First-principles data

1. gas-phase dissociative ionization e⁻ + BCl3(PMe3) → BCl3 + PMe3⁺ + 2 e⁻: CCSD(T)//ωB97X-D3(BJ) (remark: not checked against measurements) 0 K thermochemical limit for the reaction 9.13 eV
2. gas-phase dissociative electron attachment e⁻ + MgCp2(OH2) → MgCp2⁻ + H2O: B2GP-PLYP-D3(BJ)//ωB97X-D3(BJ) (remark: not checked against measurements) 0 K thermochemical limit for the reaction 0.56 eV
3. gas-phase dissociative electron attachment e⁻ + TiCp(NMe2) → Ti(NMe2)⁻ + Cp: CCSD(T)//ωB97X-D3(BJ) (remark: not checked against measurements) 0 K thermochemical limit for the reaction 3.76 eV
4. gas-phase dissociative electron attachment e⁻ + Ga(NH2)(NHtBu)2 → Ga(NHtBu)2⁻ + NH2: B2GP-PLYP-D3(BJ)//ωB97X-D3(BJ) (remark: not checked against measurements) 0 K thermochemical limit for the reaction 2.24 eV